B3LYP-D4/C-PCM with no outer waters predicts that aqueous [Ni(HS)(H2O)5]⁺ (octahedral, triplet; ligand, in any protonation state: sulfide) has a largest harmonic vibrational wave number ν̃ of 3832 cm-1.
ωB97M-V//ωB97X-D3(BJ) gives the gas-phase fragmentation [RuH₂(CO)₂]⁺ (rearranged structure) → H⁺ + RuH(CO)₂ (remark: not checked against measurements) a dissociation energy (T = 0 K) of 8.40 eV.
HISS predicts that O vacancy with added F near the amorphous HfO₂/amorphous InGaZnO₄ interface (1.0 Å into the a-InGaZnO₄ from interface 1) (remark: one site in one model; includes a wider rearrangement of the stack; a lower structure may be missing; not checked against measurements) has a ΔE_pass relative to F₂ molecules, E_F at mid-gap of a-InGaZnO₄ (negative = exothermic) of -2.53 eV and a reaction energy for passivating the defect with HF and liberating 1/2 H₂, Fermi level at the middle of the amorphous InGaZnO₄ band gap (exothermic negative) of 0.51 eV.
ωB97X-D3(BJ) predicts that gaseous AlH(OtBu)⁺ (singlet, rearranged, cation of: (tert-butoxo)hydridoaluminium) has a Hirshfeld charge q(Al) of 0.86 e.
r²SCAN on r²SCAN+rVV10 geometries predicts that the reaction Si-O + HF → Si-F + H-O of one molecule with one Si-O bond in hydrogen-free silicon oxycarbide glass with 9 atomic percent carbon (simulated as Si₄₂C₁₀O₆₄) (representative scissile bond of 1.63 Å, attacked Si center 4-fold coordinated by O, departing O 2-fold by Si with a bond angle of 134°) (remark: barely checked against measurements; the glass is a bond-switching model; probably about 0.2 eV too low, to judge by coupled cluster on molecules; the attacked bond doesn't fully break) has a reaction barrier measured from the free molecule and the empty glass of 0.88 eV and an E_TS − E(lowest state of the molecule beside the bond) of 1.14 eV.
RPBE on rescaled r²SCAN geometries predicts that a free-standing (110) slab, 1.17 nm thick, of Au in Fm3̄m (8-layer slab at 300 K, current in the [11̄0] direction) (remark: not checked against measurements) has a ballistic conductance per unit width for a Fermi level shift of -0.2 eV of 13.4 G₀/nm, a ballistic conductance per unit width for a Fermi level shift of -0.1 eV of 13.5 G₀/nm, a ballistic conductance per unit width for a Fermi level shift of +0.1 eV of 14.1 G₀/nm and a ballistic conductance per unit width for a Fermi level shift of +0.2 eV of 14.0 G₀/nm.
LAK + defect scattering theory gives off-center N on Al's site in Re2Al in I4/mmm (remark: not checked against measurements) a Tr(Δρ_0)/(3c) (c → 0) of 25.5 μΩ cm per at.%.
transition-state theory with Eckart tunneling on PW6B95-D3(BJ)//ωB97X-D3(BJ) gives the gas-phase reaction Si(OCH3)3(CH2CH2CH3) + SiH(OSiH3)3 → Si(OCH3)2(CH2CH2CH3)(Si(OSiH3)3) + CH3OH (second reactant: a molecular model of a hydride; surface modeled: silica) (remark: not checked against measurements) a log10(k_∞/cm³ molecule⁻¹ s⁻¹) at 100 °C of -50.7, a log10(k_∞/cm³ molecule⁻¹ s⁻¹) at 200 °C of -43.5, a log10(k_∞/cm³ molecule⁻¹ s⁻¹) at 300 °C of -38.8 and a log10(k_∞/cm³ molecule⁻¹ s⁻¹) at 400 °C of -35.4.
r²SCAN+rVV10 predicts that polar orthorhombic (space group No. 29) HfO₂ co-substituted with Y (12.5% of cation sites) and Ce (6.25% of cation sites) plus compensating O-site vacancies (3.12% of O sites) (zero pressure, single Hf₂₆Y₄Ce₂O₆₂ SQS realization, uniform (no nucleation or domain walls) switching via Pbcm with through-plane O displacement past the cations) (remark: not checked against measurements; the polar phase is strongly distorted) has an activation barrier for ferroelectric switching of 216.3 meV per formula unit, an energy of the switched state relative to the initial state, with the dopant sites unchanged of 13.9 meV per formula unit and a ½ΔP on switching, c-axis component of 81.7 μC/cm2.
transition-state theory on HSE06-D3(BJ)//r²SCAN+rVV10 predicts that the reaction Ru(tmm)(CO)3 → Ru(tmm)(CO)2* + CO (Ru(tmm)(CO)3 = tricarbonyl(trimethylenemethane)ruthenium) at a full inhibitor layer of HCOOH (bound by HCOOH + OH* → CHO2* + H2O; 1.4 per nm²) on methylated amorphous SiO₂ with 2.8 × 10¹⁴ Si-CH₃/cm² and 1.4 × 10¹⁴ OH/cm² (SiOCH model) (1.45 nm² slab cell, gas phase at 10 Pa) (remark: not checked against measurements; an unconfirmed saddle; one patch of a glass that a learned potential made; the slab may have a lower form; with estimated vibrations) has an Arrhenius E_a of the reaction from the adsorbed state at 250 °C of 1.77 eV, a log k (base 10, k in s⁻¹) for the surface reaction from the adsorbed state at 250 °C of -3.9, a log10 of the reverse rate constant in s⁻¹ at 250 °C of 8.9 and a log10 of the reaction probability at 250 °C of -17.1.
CCSD(T)//ωB97X-D3(BJ) gives the gas-phase dissociative electron attachment e⁻ + CH3CHFCH3 → iPr + F⁻ (parent molecule: 2-fluoropropane) (remark: not checked against measurements) a thermochemical threshold at 0 K of 1.55 eV.
optB88-vdW//rev-vdW-DF2 predicts that breakdown of CH₃CH(CH₃)NC(CH₃)(O)NC(CH₃)CH₃ already adsorbed on cobalt (0001) into CH₃CH(CH₃)NC(CH₃)O* and CH₃C(CH₃)N* (remark: not checked against measurements) has a ΔE of reaction with adsorbates at infinite separation of -1.82 eV.